| crystal | space group | system | method | result |
|---|---|---|---|---|
| tetragonal VNi2Al | P4/mmm | +1% biaxial strain in the (001) plane | DFT (PBEsol) | electronic density of states near the Fermi level (within about 0.2 eV) 0.935 states/eV per atom; mean Fermi velocity ⟨vF⟩ 3.243 10⁵ m/s; strain energy Es 1.003 meV atom⁻¹; ⟨σ∥⟩ (tension positive) 1.372 GPa |
| tetragonal CuZr2Sb3 | P-4m2 | - | r2SCAN+SOC | electronic density of states near the Fermi level (within about 0.2 eV) 0.512 states/eV per atom |